Q: What does DFT (r2SCAN) give for an O atom (of a hydroxyl; neighbours Zn at 2.00 Å (which has 4 O), Zn at 2.06 Å (4 O), Zn at 2.11 Å (4 O); H at 0.987 Å; 0.99 Å from the defect) at interstitial H (charge +1; as a hydroxyl; nearest metals Zn at 2.4 Å, Zn at 2.4 Å, Zn at 2.7 Å, In at 2.8 Å and Ga at 2.9 Å) in amorphous InGaZnO₄ with a low mass density of 5.24 g cm⁻³ (remark: not checked against measurements; a learned potential made the glass; includes a lasting rearrangement of the glass; without the cell's charged background, about 0.2 eV higher per unit of positive charge; with the core hole its sign may differ)?
A: The initial-state O 1s core-level shift (CLS) from the mean O binding energy in the defect-free film is 0.28 eV and the O 1s binding energy shift in the initial-state approximation, relative to the same atom without the defect is 0.33 eV.

Q: What does LAK on r²SCAN geometries give for an In atom (bonded to 5 O at 2.09 to 2.16 Å) (the lower in coupling of 2 such) in amorphous In-Zn oxide (In:Zn = 5:1) (defect-free, quenched sample 4) (remark: such values missed their lab check, which had only other elements; a learned potential made the glass)?
A: The C_Q(¹¹⁵In) is -184 MHz.

Q: What does r²SCAN+rVV10 give for a Cl atom (in Cl2OV; bonded to V, and to Hf of the surface) of the adsorbed product of the step O-H* + VOCl3 → O-VOCl2* + HCl on OH-terminated m-HfO₂(1̄11) (terminal OH: 2.3 nm⁻², bridging OH: 2.3 nm⁻²) (adsorbed at an areal density of 0.76/nm²) (remark: the product may have lower forms)?
A: The interatomic distance between bonded Cl and V atoms is 2.35 Å, the adsorbate–surface Cl–Hf bond length is 2.67 Å and the height along the surface normal, measured from the adsorbate-free slab's topmost heavy atom is 0.8 Å.

Q: What does r²SCAN on HSE06 geometries give for Ti_B in boron nitride in F4̄3m (charge -1, spin 1, about Td symmetry, nucleus: B with 4 N at 1.49 to 1.59 Å, 2.61 Å from the atom with the most spin, mean of 12 alike)?
A: The boron-11 quadrupole coupling constant (QCC) is -0.61 MHz and the spin-up minus spin-down electron count in the atom's Voronoi cell is 0.013 electrons.

Task: estimate the hybrid DFT (HSE06) result for the (N_O + F_O) complex in C-type scandia (lowest formation energy configuration for each q) (remark: the supercell may bias an open shell's anisotropy; not checked against measurements).
Answer: P_min (q = -1, E_F at VBM), lowest principal value of the elastic dipole tensor P_ij (P > 0 for expansion) 5.8 eV, intermediate principal double-force moment of the defect (elastic dipole, positive = expansive), charge -1, Fermi level at the top of the valence band 7.8 eV and largest elastic dipole eigenvalue at charge -1, Fermi energy at the valence-band maximum (positive if the lattice expands) 9.7 eV

Task: estimate the HSE06 ΔSCF on r²SCAN+rVV10 geometries result for a C atom (in C4H10AlO; bonded to 3 H and C; 3.2 Å above the adsorbate-free surface's top heavy atom) of reacted AlMe2(OiPr) (split into C4H10AlO (on Ga and O) and CH3 (on Ga)) on bare β-Ga2O3(010) (coverage 0.73 per nm²) (remark: not checked against measurements; the surface is metastable, as it has a lower form; other products may be lower).
Answer: ΔE_B(C 1s) vs. C bonded to 3 H and C in AlMe2(OiPr)(g) -0.36 eV

Q: What does rev-vdW-DF2 give for an ordered monolayer of the sulfonic acid C4H10O3S (R-SO3H → RSO3* + ½ H2, R = butyl) on bare Au(111) substrate (surface density 4.58 molecules per nm², 1 in each cell) (remark: this kind of calculation missed its lab check; such tilts were far too large; without the herringbone reconstruction)?
A: The cant angle of the chains from the surface normal is 41 degrees.

Q: What does rev-vdW-DF2 give for the reaction Ru(cod)(CO)3* → Ru(cod)(CO)2* + CO* on Ru(0001) precovered with 7.5 O per nm² (1.59 nm² cell, cod: 1,5-cyclooctadiene) (remark: this method missed its lab check on clean surfaces' barriers; the barrier may be far too high, as the path may not begin at the reactant's lowest pose)?
A: The transition-state level on the energy profile, with the gas-phase reactant as zero is -2.52 eV.

Q: What does PBEsol ΔSCF on r²SCAN+rVV10 geometries give for a C atom (bonded to 2 H, N and C; one of 2 alike) of intact adsorbed HNEt2 on clean (0001) face of Al₂O₃ in the alpha phase (adsorbed at an areal density of 0.73/nm²)?
A: The BE(C 1s) relative to E_vac of the surface prior to adsorption (single-line experimental calibration) is 291.54 eV.

Q: What does hybrid DFT (HSE06) give for a Ge atom (bonded to 1 F at 1.75 Å, 1 Si at 2.45 Å and 2 Ge at 2.47 to 2.50 Å; bonded to the added F; 0.5 Å into the Si0.25Ge0.75 from the interface) at a Ge dangling bond (backed by two Ge and one Si) with added F (charge 0; 0.2 Å into the amorphous SiO2 from the interface) in a stack of SiO₂/relaxed Si₀.₂₅Ge₀.₇₅(001) (remark: one small model of the interface; the alloy is an ordered stand-in)?
A: The Ge IAO charge (ground state) is 0.47 e.

Q: What does PBEsol on HSE06 geometries give for Cr_Hf in ordered Hf₀.₅Zr₀.₅O₂ in Pc (polar orthorhombic phase, Hf and Zr in alternate (001) planes, charge -2, spin 2, about C1 symmetry, nucleus: Zr with 7 O at 2.05 to 2.24 Å, 3.39 Å from the atom with the most spin)?
A: The spin-up minus spin-down electron count in the atom's Voronoi cell is 0.009 electrons.

Q: What does hybrid DFT (HSE06) give for the (Zn_Ga + Be_Ga) complex in hexagonal gallium nitride (lowest formation energy configuration for each q) (remark: the pair may not be bound; not checked against measurements)?
A: The E_f(strained) − E_f(unstrained) for q = -2 at E_F = E_VBM, hydrostatic ΔV/V_0 = -1.5% is -85 meV, the E_f(strained) − E_f(unstrained) for q = -2 at E_F = E_VBM, hydrostatic ΔV/V_0 = +1.5% is 73 meV, the E_form(ε_biax = -2%) − E_form(ε_biax = 0), (001) plane, q = -2, E_F = E_V is -325 meV, the E_form(ε_biax = +2%) − E_form(ε_biax = 0), (001) plane, q = -2, E_F = E_V is -41 meV, the E_form(ε = -1%) − E_form(ε = 0), uniaxial σ ∥ [100], q = -2, E_F = E_V, lowest-energy orientation is -129 meV and the E_form(ε = +1%) − E_form(ε = 0), uniaxial σ ∥ [100], q = -2, E_F = E_V, lowest-energy orientation is -32 meV.